Task: estimate the PBE+D3(BJ) result for a sulfur-for-selenium substitution (site 2 of 3) in Hf2ZrSe6 (P-3m1, #164) (site fraction 1/24).
Answer: cell length a 3.727 angstrom, lattice parameter c 18.14 angstrom, average distance from the impurity site to the 3 nearest atoms 2.553 angstrom and ΔV/V (per-atom volumes) -0.394 %

Task: estimate the PBE result for Ni2GeSi (P21).
Answer: electronic density of states near the Fermi level (within about 0.2 eV) 0.371 states/eV per atom

Q: What does PBE give for a neutral zinc vacancy in ZnCd2SSe2 (Cm, #8) (calculated in a cell of 30 atoms)?
A: The mean outward NN displacement Δr around the defect is -0.010 angstrom and the displacement d_max of the most displaced host atom is 0.172 angstrom.

In experiments on BeO (P63mc), the formation enthalpy is -598.7 kJ/mol (bromellite, 298 K).
Task: estimate the SCAN result for wurtzite BeO (P63mc, #186) (remark: doubtful: it includes the strain energy of another functional's geometry).
Answer: formation enthalpy -3.1 eV per atom

Task: estimate the HSE06@PBE result for GeC2O6 (C222).
Answer: computed band gap 6.1 eV

Q: What does PBE+D3(BJ) give for a neutral indium vacancy (site 3 of 3) in In3GaTe2Se2 (P3m1, #156) (32-site supercell, all Δμ = 0 relative to the elemental phases)?
A: The defect formation energy is 1.8 eV.

Task: estimate the r2SCAN result for a (001) thin film of CaMoO4 (film thickness ~8 Å).
Answer: conduction band minimum below the vacuum level 4.1 eV

Task: estimate the PBE+U result for NbVO4 (I41md, #109).
Answer: net spin moment 0.3 μB per atom

Task: estimate the PET-MAD-S 1.6 (machine-learned potential) result for Cs2PtCl5F (I4mm, #107).
Answer: bulk modulus K 12 GPa

Q: What does LDA give for P substituting for Si (site 2 of 3) in Ti2Si3C5 (R3m) (16.7% P)?
A: The computed E_LUMO − E_HOMO is 0.000 eV.

Task: estimate the MACE-MPA-0 (machine-learned potential) result for the LaFePtSi2 (100) surface (I-4m2, #119) (thickness t = 4.1 Å).
Answer: surface formation energy 1.5 J m-2

Task: estimate the PBE result for ZrTiN2 (Pmmn).
Answer: mean atomic volume 11 A^3/atom

Task: estimate the r2SCAN+D3(BJ) result for a nanosheet of ordered InTe0.5Se0.5 (Cm, #8) (1 ML) (remark: doubtful).
Answer: ionization energy 5.9 eV

Task: estimate the SevenNet-l3i5 (machine-learned potential) result for the ordered Ge0.5Si0.5O2 (110) surface (C2221, #20) (thickness t = 5.0 Å).
Answer: surface formation energy 0.5 J m-2

Task: estimate the PBEsol result for a tungsten-for-tantalum substitution in Ti2TaAl5 (P4/mmm, #123) (site fraction 1/4).
Answer: substitutional energy 0.6 eV

Task: estimate the PET-OMAD-S (machine-learned potential) result for the RbInTe2 (101) surface (I4/mcm, #140) (thickness t = 5.6 Å).
Answer: surface formation energy 0.1 J m-2